DFT results

crystal & symmetry & system & method & remark & ω_max(Γ) [cm^-1] \\
\hline
monoclinic C28H22O2S4 & No. 14 & P = 4 GPa & r2SCAN+D3(BJ) & without LO-TO splitting & 3270 \\
orthorhombic TaY2N3O & No. 71 & - & HISS & without LO-TO splitting & 798 \\
tetragonal HfScP2 & No. 123 & - & PBEsol & without LO-TO splitting & 370 \\
cubic GaMnPdHf & No. 216 & - & MACE-MPA-0 (machine-learned potential) & without LO-TO splitting & 159 \\
tetragonal Cu2Pt5Zr & No. 139 & - & SevenNet-l3i5 (machine-learned potential) & without LO-TO splitting & 199 \\
Rb3VSeTe3 & R3m & - & PET-OMat-S (machine-learned potential) & without LO-TO splitting & 368 \\
ReMo3O12 & Im-3m & - & PBEsol & without LO-TO splitting & 959 \\
LaCoPb & P4/nmm & - & PBEsol & without LO-TO splitting & 171 \\
cubic GaV3C & No. 221 & - & PBEsol & without LO-TO splitting & 786 \\
trigonal RuV2 & No. 164 & - & PBEsol & without LO-TO splitting & 288 \\
trigonal Sn2Sc6O & No. 164 & - & SevenNet-0 (machine-learned potential) & without LO-TO splitting & 261 \\
trigonal CdMoNbC & No. 164 & - & PBEsol & without LO-TO splitting & 681 \\
orthorhombic Pd2Au5W & No. 69 & - & EAM (force field) & without LO-TO splitting & 150 \\
orthorhombic NiPd2Mn3 & No. 74 & - & PET-OMat-S (machine-learned potential) & without LO-TO splitting & 230 \\
trigonal Cd2MgSSe2 & No. 156 & - & PET-OMat-S (machine-learned potential) & without LO-TO splitting & 261 \\
C15 Ni2Y & - & - & r2SCAN & without LO-TO splitting & 252 \\